Computed values

Sr2SOCl2 (C2)
functional: HSE06+D3
density: 3.305 g/cm³
mean distance to the nearest neighbour: 2.351 Å
lattice constant a: 7.675 Å
lattice constant b: 4.863 Å
lattice constant c: 7.920 Å
β of the conventional cell: 90.54 °

La1 Pb2 Pt1 (P4/nmm)
functional: PBEsol
density: 11.85 g/cm³
mean distance to the nearest neighbour: 2.874 Å
lattice constant a: 4.504 Å
lattice constant c: 10.34 Å
mean distance from the Pb site to its first shell of neighbours: 2.990 Å

N1 Nb1 Ti3 (Pm3̄m)
functional: r2SCAN
density: 5.728 g/cm³
mean distance to the nearest neighbour: 2.259 Å
lattice constant a: 4.172 Å
mean distance from the Ti site to its 2 nearest neighbours: 2.086 Å

Sn7C6Si (R3m)
functional: r2SCAN
density: 5.878 g/cm³
mean distance to the nearest neighbour: 2.020 Å
lattice constant a: 3.355 Å
lattice constant c: 80.95 Å
mean distance from the C site to its 4 nearest neighbours: 2.002 Å

N5 Sc4 Zr1 (I4/m)
functional: r2SCAN
density: 4.930 g/cm³
mean distance to the nearest neighbour: 2.246 Å
lattice constant a: 7.137 Å
lattice constant c: 4.510 Å
mean distance from the Sc site to its 6 nearest neighbours: 2.258 Å

Co1 Cu7 (P6̄m2)
functional: r2SCAN
density: 8.382 g/cm³
mean distance to the nearest neighbour: 2.353 Å
lattice constant a: 4.003 Å
lattice constant c: 7.192 Å
mean distance from the Co site to its 11 nearest neighbours: 2.486 Å

As2 Hf1 Ti2 Zr1 (Cmcm)
functional: r2SCAN
density: 8.165 g/cm³
mean distance to the nearest neighbour: 2.704 Å
lattice constant a: 5.328 Å
lattice constant b: 14.77 Å
lattice constant c: 5.328 Å

Hf4NbVSe6Te6 (P1)
functional: rVV10
density: 6.994 g/cm³
mean distance to the nearest neighbour: 2.707 Å
lattice constant a: 7.589 Å
lattice constant b: 7.618 Å
lattice constant c: 10.11 Å
mean distance from the V site to its 6 nearest neighbours: 2.718 Å

Heusler MnNi₂Sb, -1% uniaxial strain along [001]
functional: PBEsol
density: 9.176 g/cm³
mean distance to the nearest neighbour: 2.586 Å
shortest distance from Sb to its first shell of neighbours: 2.586 Å
longest distance from Sb to its first shell of neighbours: 2.586 Å
mean transverse strain: 0.517 %

C1 Mo2 N4 Ta3 (P3m1)
functional: r2SCAN
density: 12.59 g/cm³
mean distance to the nearest neighbour: 2.197 Å
lattice constant a: 2.927 Å
lattice constant c: 14.27 Å
mean distance from the Mo site to its 6 nearest neighbours: 2.195 Å

Ag1 Ni1 Ru6 (P2/m)
functional: PBEsol
density: 11.93 g/cm³
mean distance to the nearest neighbour: 2.617 Å
lattice constant a: 4.614 Å
lattice constant b: 2.667 Å
lattice constant c: 8.882 Å
β of the conventional cell: 100.2 °

Ir1 O6 P1 Rb1 (P312)
functional: r2SCAN
density: 5.121 g/cm³
mean distance to the nearest neighbour: 1.864 Å
lattice constant a: 4.888 Å
lattice constant c: 6.341 Å
mean distance from the P site to its 6 nearest neighbours: 1.710 Å

As2 Bi1 Ga4 N1 (R3m)
functional: r2SCAN
density: 6.181 g/cm³
mean distance to the nearest neighbour: 2.305 Å
lattice constant a: 3.924 Å
lattice constant c: 39.39 Å
mean distance from the Bi site to its 4 nearest neighbours: 2.681 Å

Re4 Ti1 W2 (I4mm)
functional: r2SCAN
density: 18.05 g/cm³
mean distance to the nearest neighbour: 2.668 Å
lattice constant a: 3.105 Å
lattice constant c: 22.13 Å
mean distance from the Ti site to its 8 nearest neighbours: 2.715 Å

selenium dioxide (C2/c)
functional: r2SCAN+D3(BJ)
density: 4.171 g/cm³
mean distance to the nearest neighbour: 1.746 Å
lattice constant a: 7.091 Å
lattice constant b: 5.082 Å
lattice constant c: 4.975 Å
β of the conventional cell: 99.63 °
observed: SeO2 (selenolite, tetragonal, P42/mbc): density 4.161 g/cm³ (299 K, X-ray diffraction)

Cu2ZnGeTe4 (Fmm2)
functional: r2SCAN
density: 5.915 g/cm³
mean distance to the nearest neighbour: 2.580 Å
observed: Cu2ZnGeTe4 (stannite, I-42m): density 6.067 g/cm³ (300 K, X-ray)

Au6 Pd1 Sn1 (I4/mmm)
functional: r2SCAN
density: 16.52 g/cm³
mean distance to the nearest neighbour: 2.888 Å
lattice constant a: 4.084 Å
lattice constant c: 16.96 Å
mean distance from the Sn site to its 12 nearest neighbours: 2.926 Å

C1 N3 Nb2 V2 (Cmmm)
functional: r2SCAN
density: 7.132 g/cm³
mean distance to the nearest neighbour: 2.110 Å
lattice constant a: 6.098 Å
lattice constant b: 8.577 Å
lattice constant c: 3.042 Å
mean distance from the Nb site to its 6 nearest neighbours: 2.151 Å

Al1 Mg1 Zr6 (Amm2)
functional: r2SCAN
density: 5.739 g/cm³
mean distance to the nearest neighbour: 3.079 Å
lattice constant a: 8.856 Å
lattice constant b: 6.249 Å
lattice constant c: 18.78 Å

As1 Bi3 S2 Te4 (R3m)
functional: r2SCAN+D3(BJ)
density: 7.113 g/cm³
mean distance to the nearest neighbour: 2.925 Å
lattice constant a: 4.165 Å
lattice constant c: 59.51 Å
mean distance from the As site to its 3 nearest neighbours: 2.636 Å

Au2Ag6Bi (Immm), at 3 GPa
functional: r2SCAN
density: 12.62 g/cm³
mean distance to the nearest neighbour: 2.836 Å
shortest distance from Bi to its first shell of neighbours: 3.005 Å
change in volume: -2.841 %

Bi1 Fe1 Ga2 O6 (R3)
functional: HSE06
remark: not the ground state
density: 7.531 g/cm³
mean distance to the nearest neighbour: 1.984 Å
lattice constant a: 5.271 Å
lattice constant c: 13.76 Å
mean distance from the Ga site to its 6 nearest neighbours: 2.012 Å

Al5 Bi4 In2 P3 (R3m)
functional: r2SCAN
density: 5.417 g/cm³
mean distance to the nearest neighbour: 2.569 Å
lattice constant a: 4.297 Å
lattice constant c: 74.40 Å
mean distance from the Bi site to its 4 nearest neighbours: 2.730 Å

BaPbGa4O8 (Pm)
functional: r2SCAN
density: 5.695 g/cm³
mean distance to the nearest neighbour: 1.929 Å
lattice constant a: 5.285 Å
lattice constant b: 8.763 Å
lattice constant c: 5.380 Å
β of the conventional cell: 118.4 °

2H-InAgO₂ (P6₃/mmc)
functional: PBEsol
density: 7.213 g/cm³
mean distance to the nearest neighbour: 2.090 Å
lattice constant a: 3.286 Å
lattice constant c: 12.54 Å
mean distance from the In site to its 6 nearest neighbours: 2.181 Å

V5 Zr4 (I4/mmm)
functional: r2SCAN
density: 6.294 g/cm³
mean distance to the nearest neighbour: 2.749 Å
lattice constant a: 9.913 Å
lattice constant c: 3.327 Å
mean distance from the Zr site to its 14 nearest neighbours: 3.093 Å

Ga1 In2 P3 (C2/m)
functional: PBEsol
density: 5.478 g/cm³
mean distance to the nearest neighbour: 2.447 Å
lattice constant a: 5.585 Å
lattice constant b: 5.313 Å
lattice constant c: 16.05 Å
β of the conventional cell: 93.11 °

Fe6 Ga1 Si1 (R3̄m)
functional: r2SCAN
density: 7.723 g/cm³
mean distance to the nearest neighbour: 2.418 Å
lattice constant a: 4.055 Å
lattice constant c: 19.61 Å
mean distance from the Ga site to its 14 nearest neighbours: 2.649 Å

Al1 As1 In5 P5 (P3m1)
functional: r2SCAN
density: 4.557 g/cm³
mean distance to the nearest neighbour: 2.515 Å
lattice constant a: 4.136 Å
lattice constant c: 20.44 Å
mean distance from the In site to its 4 nearest neighbours: 2.558 Å

Co1 Cu2 Sc3 (P4/mmm)
functional: PBEsol
density: 5.579 g/cm³
mean distance to the nearest neighbour: 2.731 Å
lattice constant a: 3.154 Å
lattice constant c: 9.604 Å
mean distance from the Cu site to its 14 nearest neighbours: 2.947 Å

Ga1 K1 Te2 (I4̄2d)
functional: r2SCAN
density: 4.149 g/cm³
mean distance to the nearest neighbour: 2.849 Å
lattice constant a: 7.878 Å
lattice constant c: 9.388 Å
mean distance from the K site to its 4 nearest neighbours: 3.505 Å

Cl1 Co1 H1 O1 (P6₃mc), spins parallel
functional: PBEsol
density: 3.868 g/cm³
mean distance to the nearest neighbour: 1.618 Å